Calculated properties

With PBEsol, we obtain for Ir7Rh (space group Fm-3m, No. 225) a Poisson's ratio ν_H in the Hill approximation of 0.240, an aggregate compressional wave velocity V_P of 5.676 km/s, an aggregate shear-wave velocity V_S of 3.319 km/s and a Θ_D (elastic) of 455.0 K. Calculations on Sc2Se (space group P4/nmm) with TM yield a heat of formation of -1.11 eV atom⁻¹.